W substituting for Co at the coincidence interface of Si-terminated CoSi2(111) with Ta-terminated WC-type TaN(0001), one solute atom per 0.86 nm², matched at 7:12 surface cells, rotated by 10.9°, TaN strained by -2.2% and -2.2% by DFT-PBEsol (remark: the same calculation in r2SCAN missed its lab check; an idealized interface, with no sites tried inside the TaN; the conductor would break within itself first) → effect of solute on work of separation, per solute atom, Rice-Wang (positive = cohesion-enhancing, negative = embrittling), CoSi2-side fracture surface carrying the solute 1.12 eV
Zn at the Σ7 (321)[-111] symmetric tilt grain boundary in fcc Ir, one solute atom per 0.83 nm² by DFT-PBEsol (remark: only its sign in r2SCAN was checked against measurements) → Rice-Wang change in work of separation per solute atom, solute left in its as-cleaved position (negative if embrittling) -0.68 eV
hcp Ru Σ7 (0001) twist grain boundary containing Ag, one solute atom per 1.33 nm² by DFT-r2SCAN (remark: only its sign was checked against measurements) → Rice-Wang change in work of separation per solute atom, solute left in its as-cleaved position (negative if embrittling) -1.02 eV, W_sep(segregated) − W_sep(clean), as-cleaved solute position -0.12 J m⁻²
Sb at the coincidence interface of Mo(110) with TiN(001), one solute atom per 0.84 nm², matched at 12:10 surface cells, rotated by 26.2°, TiN strained by -1.9% and -4.1% by RPBE (remark: the same calculation in r2SCAN missed its lab check; an idealized interface, with no sites tried inside the TiN; the fracture surfaces are metastable) → change in Griffith work of interfacial separation per solute atom (Rice-Wang, negative if embrittling), solute on the molybdenum fracture surface -2.36 eV
W segregant at the Ta-terminated Ir(111)/WC-type TaN(0001) coincidence interface, one solute atom per 1.02 nm², matched at 16:13 surface cells, rotated by 13.9°, TaN strained by 2.7% and 2.7% by RPBE (remark: the same calculation in r2SCAN missed its lab check; an idealized interface, with no sites tried inside the TaN; the conductor would break within itself first) → effect of solute on work of separation, per solute atom, Rice-Wang (positive = cohesion-enhancing, negative = embrittling), TaN-side fracture surface carrying the solute 2.32 eV
Pb impurity at the Σ9 (114)[1-10] symmetric tilt grain boundary in body-centered cubic Mo, one solute atom per 0.84 nm² by RPBE (remark: only its sign in r2SCAN was checked against measurements) → ΔW_sep per solute atom (Rice-Wang), solute at the most stable site of either fracture surface, negative for embrittlement -2.20 eV
Zr segregant at the Σ11 (113)[1-10] STGB in fcc Al, one solute atom per 0.93 nm² by DFT-r2SCAN (remark: only its sign was checked against measurements; may depend on the cell's size) → Rice-Wang change in work of separation per solute atom, solute left in its as-cleaved position (negative if embrittling) 1.12 eV, W_sep(segregated) − W_sep(clean), as-cleaved solute position 0.19 J m⁻²
magnesium at the coincidence-lattice interface of iridium (111) with the titanium-terminated (111) face of TiN, one solute atom per 1.02 nm², matched at 16:13 surface cells, rotated by 13.9°, TiN strained by 0.8% and 0.8% by DFT-r2SCAN (remark: this method missed its lab check; an idealized interface, with no sites tried inside the TiN; the conductor would break within itself first) → effect of solute on work of separation, per solute atom, Rice-Wang (positive = cohesion-enhancing, negative = embrittling), TiN-side fracture surface carrying the solute 0.71 eV, W_sep(segregated) − W_sep(clean) per unit area, solute on the TiN fracture surface 0.11 J m⁻²
Ru at a Σ = 13 (320)[001] symmetric tilt GB in face-centred cubic Cu, one solute atom per 0.69 nm² by DFT-r2SCAN (remark: only its sign was checked against measurements) → ΔW_sep per solute atom (Rice-Wang), solute at the most stable site of either fracture surface, negative for embrittlement 0.07 eV, change in ideal work of separation per area, solute in its most stable free-surface site on either side 0.02 J m⁻²
Co in place of Mo at the MoSi2(110) (tetragonal) / TiN(111) (Ti-terminated) coincidence interface, one solute atom per 0.71 nm², matched at 4:9 surface cells, rotated by 0.1°, TiN strained by 0.9% and 0.6% by DFT-r2SCAN (remark: this method missed its lab check; an idealized interface, with no sites tried inside the TiN; the conductor would break within itself first) → effect of solute on work of separation, per solute atom, Rice-Wang (positive = cohesion-enhancing, negative = embrittling), TiN-side fracture surface carrying the solute 2.16 eV, W_sep(segregated) − W_sep(clean) per unit area, solute on the TiN fracture surface 0.49 J m⁻²
Ti substituting for Si at the coincidence interface of tetragonal MoSi2(110) with Ta-terminated WC-type TaN(0001), one solute atom per 0.71 nm², matched at 4:9 surface cells, rotated by 0.1°, TaN strained by 2.8% and 2.5% by RPBE (remark: the same calculation in r2SCAN missed its lab check; an idealized interface, with no sites tried inside the TaN; the conductor would break within itself first) → effect of solute on work of separation, per solute atom, Rice-Wang (positive = cohesion-enhancing, negative = embrittling), MoSi2-side fracture surface carrying the solute -0.42 eV
Ru substituting for Al at the coincidence interface of Al3Sc(111) with Ru(0001), one solute atom per 0.87 nm², matched at 3:13 surface cells, rotated by 16.1°, Ru strained by 2.7% and 2.7% by DFT-PBEsol (remark: the same calculation in r2SCAN missed its lab check; an idealized interface, with no sites tried inside the Ru; the conductor would break within itself first) → effect of solute on work of separation, per solute atom, Rice-Wang (positive = cohesion-enhancing, negative = embrittling), Al3Sc-side fracture surface carrying the solute 0.36 eV
O at the Σ5 (210)[001] symmetric tilt grain boundary in fcc Ag, one solute atom per 0.75 nm² by DFT-PBEsol (remark: only its sign in r2SCAN was checked against measurements) → Rice-Wang change in work of separation per solute atom, solute left in its as-cleaved position (negative if embrittling) -0.45 eV
Sb at the coincidence interface of Cu(111) with Ti-terminated TiN(111), one solute atom per 0.66 nm², matched at 4:3 surface cells, rotated by 30°, TiN strained by -2.4% and -2.4% by DFT-PBEsol (remark: the same calculation in r2SCAN missed its lab check; an idealized interface, with no sites tried inside the TiN; the conductor would break within itself first) → effect of solute on work of separation, per solute atom, Rice-Wang (positive = cohesion-enhancing, negative = embrittling), TiN-side fracture surface carrying the solute -1.83 eV
Co substituting for Mo at the coincidence interface of tetragonal MoSi2(110) with β-Si3N4(0001), one solute atom per 0.53 nm², matched at 3:1 surface cells, rotated by 29.9°, Si3N4 strained by 3.1% and 2.8% by DFT-r2SCAN (remark: this method missed its lab check; an idealized interface, with no sites tried inside the Si3N4; the fracture surfaces are metastable; includes a transfer of charge that parted faces wouldn't have) → effect of solute on work of separation, per solute atom, Rice-Wang (positive = cohesion-enhancing, negative = embrittling), Si3N4-side fracture surface carrying the solute 2.95 eV, W_sep(segregated) − W_sep(clean) per unit area, solute on the Si3N4 fracture surface 0.89 J m⁻²